Computed values

Crystal  Space group  Case  Theory  Remark  Result
Ga₃PdIr₂  No. 123  (101) slab, 11.2 Å film  r2SCAN+SOC  -  work function Φ 4.33 eV
ordered SiTe₀.₂₅S₁.₇₅  No. 1  -  rev-vdW-DF2  -  K0 15 GPa
Nb₂ScB₆  No. 162  -  r²SCAN  -  lattice parameter a 5.372 angstrom; cell parameter along the c axis 3.368 angstrom
Rb2SnBr5Cl  I4mm  -  evGW0@r2SCAN  -  calculated band-gap energy 4.01 eV
MnO₂  -  (001)-cut slab, about 10 Å thick, with Se for the outermost O  r²SCAN  -  work function Φ 5.75 eV
wolframite-type ScNbO4  P2/c  Ru substituting for Sc, 1 in 4  GGA-PBEsol  -  net μ_spin per cell 1 Bohr magnetons; largest on-site spin moment 0.638 Bohr magnetons
W₃B₂  No. 127  -  PET-MAD-S 1.6 (machine-learned potential)  -  elastic stiffness c44 183.0 GPa; Hill-averaged Poisson ratio 0.261; isotropic aggregate VP 5.432 km s⁻¹; vt (polycrystal) 3.091 km s⁻¹; θD^el 453.5 K
stannite-type SnZnCu₂S₄  -  substitutional vanadium impurity at the Cu site, 1 in 8  GGA-PBEsol  doubtful: the cell isn't fully relaxed  net μ_spin per cell 1.417 Bohr magnetons; largest on-site spin moment 1.283 Bohr magnetons
CoIr₄Ru₄  No. 139  (100) slab, 8.0 Å film  GGA-PBEsol  -  net magnetic moment μ 0.14 Bohr magnetons per atom
Ni₄La₃Si₂  No. 12  (010) slab, 6.0 Å film  HSE12  -  electronic density of states near the Fermi level (within about 0.2 eV) 0.485 states/eV per atom
Ga₄InP₄As  No. 160  (11-20) slab, 5.9 Å film  GGA-PBEsol  -  E_surf 0.81 J m⁻²
Ba3Sr  P-6m2  (11-20) surface, 8.6 Å film  HSE  -  calculated band-gap energy 0.00 eV
IrCdRbCl₆  No. 149  (11-20) slab, 9.8 Å film  r2SCAN+rVV10  -  calculated minimum direct energy gap 1.281 eV
Mo₄W₄Ta  No. 139  (100) slab, 9.5 Å film  HSE12s  doubtful  electronic density of states near the Fermi level (within about 0.2 eV) 0.598 states/eV per atom
ε-InSe  No. 187  substitutional Sn impurity at the Se site (Sn_Se) (site 1 of 2), 1 in 16  vdW-DF-C09  doubtful: it includes the strain energy of another functional's geometry  energy of substitution 2.60 eV
HfZrN  P3m1  -  PET-OMat-S (machine-learned potential)  -  K0 152 GPa
CuFeTa₄  No. 124  substitutional Al impurity at the Fe site (Al_Fe), 1 in 4  PBEsol+DMFT  -  largest long-lived d-shell local moment in the paramagnetic state 0.361 Bohr magnetons; highest instantaneous on-site magnetic moment of the d electrons 1.784 Bohr magnetons
Os₂GdSi₂  No. 139  substitutional Au impurity at the Os site (Au_Os), 1 in 10  HSEsol  -  electronic density of states near the Fermi level (within about 0.4 eV) 0.328 states/eV per atom; spin polarisation near the Fermi level -4.74 %; net μ_spin per cell 35.83 Bohr magnetons; largest on-site spin moment 7.115 Bohr magnetons
full-Heusler SnNi₂Hf  No. 225  substitutional Ti impurity at the Hf site (Ti_Hf), 1 in 8  GGA-PBEsol  -  energy of substitution 0.25 eV
IrGe₄  No. 152  substitutional Cr impurity at the Ge site (Cr_Ge) (site 1 of 3), 1 in 24  GGA-PBEsol  -  electronic density of states near the Fermi level (within about 0.4 eV) 0.309 states/eV per atom; spin polarisation near the Fermi level 10.35 %; net μ_spin per cell 2.966 Bohr magnetons; largest on-site spin moment 2.974 Bohr magnetons
W₅Nb₂  No. 166  (0001) slab, 12.9 Å film  SevenNet-0 (machine-learned potential)  -  E_surf 4.32 J m⁻²
Heusler Co₂FeGe  -  substitutional Zn impurity at the Co site (Zn_Co), 1 in 16  r²SCAN  doubtful: the average over energy may be far from the value at the Fermi level itself, and can even change the other way  electronic density of states near the Fermi level (within about 0.4 eV) 0.338 states/eV per atom; spin polarisation near the Fermi level -13.88 %
MnPtCu2  I4/mmm  (100) surface, 7.4 Å film  PBEsol+DMFT  -  largest long-lived d-shell local moment in the paramagnetic state 4.049 Bohr magnetons; highest instantaneous on-site magnetic moment of the d electrons 4.115 Bohr magnetons
GdTlSe2  R-3m  (11-20) surface, 8.3 Å film  HSEsol  -  calculated band-gap energy 2.03 eV
MoNi3  P63/mmc  (10-10) surface, 13.0 Å film  GGA-PBEsol  -  work function Φ 4.71 eV
MnCo2Al  Fm-3m  Au substituting for Co, 1 in 16  N12  doubtful: it includes the strain energy of another functional's geometry  energy of substitution 1.13 eV
Co₃Mo  No. 59  (100) slab, 4.0 Å film  GGA-PBEsol  -  net magnetic moment μ 0.64 Bohr magnetons per atom
InY₂N  No. 63  (001) slab, 9.6 Å film  TM  -  calculated band-gap energy 0.00 eV
RhYMg  No. 157  substitutional Hf impurity at the Y site (Hf_Y), 1 in 9  r2SCAN-L  -  electronic density of states near the Fermi level (within about 0.4 eV) 0.589 states/eV per atom
SnY₂C  No. 194  (10-10) slab, 6.2 Å film  HSE  -  calculated band-gap energy 0.00 eV
LaIrGeN  P4/nmm  (100) surface, 8.1 Å film  HSE  -  electronic density of states near the Fermi level (within about 0.2 eV) 0.167 states/eV per atom
AgPd  No. 187  (11-20) slab, 5.6 Å film  optB88-vdW  -  electronic density of states near the Fermi level (within about 0.2 eV) 0.713 states/eV per atom